Computed values

amorphous InGaZnO₄ (a-InGaZnO₄), O atom (bonded to 1 In and 2 Zn; 3.53 Å from the defect) at interstitial H (charge +1; as a hydroxyl; nearest metals Ga at 2.5 Å, Zn at 2.5 Å, Zn at 2.5 Å, Zn at 2.6 Å and Ga at 3.0 Å); LAK on r2SCAN geometries (remark: such values missed their lab check; a learned potential made the glass); quadrupole coupling C_Q of ¹⁷O: 2.99 MHz
4H-SiC, complex of interstitial N and the C self-interstitial, 4H polytype, charge -1, on the C site with 4 Si at 1.89 Å, atom: N with 1 C at 1.45 Å and 2 Si at 1.65 to 1.71 Å, part of the defect; r2SCAN ΔSCF (remark: such values missed their lab check); core-level N 1s binding-energy shift (relative to N on C's site at charge +1): -2.82 eV; initial-state part of the N 1s shift (relative to N on C's site at charge +1): -3.15 eV; final-state (screening) part of the N 1s shift (relative to N on C's site at charge +1): 0.33 eV
Bi cluster with 6 atoms on Mo(110), lowest-energy structure found, unreacted with the surface; RPBE (remark: the same calculation in r2SCAN+rVV10 missed its lab check); binding energy per atom against isolated adatoms (positive if bound): -0.10 eV; binding energy per atom against free atoms (positive if bound): 3.65 eV; energy to split into adsorbed clusters of 4 and 2 atoms: 0.11 eV; energy to split into adsorbed clusters of 3 and 3 atoms: 0.13 eV
gas-phase ligand-exchange intermediate (reactants MoO₂Br₂ + AlCl₃, products MoO₂BrCl + AlBrCl₂), singlet, both breaking and forming bonds present; ωB97M-V//ωB97X-D3(BJ) (remark: not checked against measurements); enthalpy at 298 K relative to the separated reactants: -45.8 kJ/mol
fluorinated (111)-oriented slab of bixbyite In₂O₃ with 3.4 × 10¹⁴ fluorine atoms per cm², ligand transfer F* + SOCl2 → Cl* + SOFCl, which hands Cl to a top In atom (originally bonded to 3 O and 3 F), 1.78 nm² surface cell; ωB97M-V//r2SCAN+rVV10 (remark: r2SCAN+rVV10 missed its lab check on barriers; a higher saddle may lie on the way; the barrier may be largely the molecule's release from another site; the product has a lower form); overall barrier (largest rise from any state to a later one, desorption included): 1.86 eV
TaO(NH₂)₃ → TaO(NH₂)₂ + NH₂ (gas phase); ωB97M-V//ωB97X-D3(BJ) (remark: not checked against measurements); bond dissociation energy at 0 K: 4.46 eV
clean W(110) surface, reaction Mo(CO)6 → Mo(CO)6* (between the inhibitors) at a full inhibitor layer of 2,2,6,6-tetramethyl-3,5-heptanedione (enol) (bound by Hthd → C11H19O2* + ½ H2; 1.3 per nm²), A = 1.48 nm², P = 10 Pa; transition-state theory on optB88-vdW//r2SCAN+rVV10 (remark: not checked against measurements; from a constrained structure, not a true saddle; its electronic state is in doubt; the top may be a constrained point on the way into the layer; with estimated vibrations); log10 of the rate constant of the reaction from the adsorbed state in s⁻¹ (250 °C): -2.1
amorphous SiO₂ with 4.1 OH/nm², reaction O-H* + HfCp(NMe2)3 → O-Hf(C5H5)(NMe2)2* + HNMe2 (HfCp(NMe2)3 = (cyclopentadienyl)tris(dimethylamido)hafnium) at a full inhibitor layer of butyl(dimethylamino)dimethylsilane (bound by SiMe2(nBu)(NMe2) + H* → SiC6H15* + C2H7N; 2.1 per nm²), less one molecule per cell,, 1.45 nm² supercell; rev-vdW-DF2//r2SCAN+rVV10 (remark: not checked against measurements; one patch of a glass that a learned potential made; the slab has a lower form); reaction energy (from the separated reactants to the adsorbed products): -1.75 eV; reaction energy (from the separated reactants to the separated products): -1.36 eV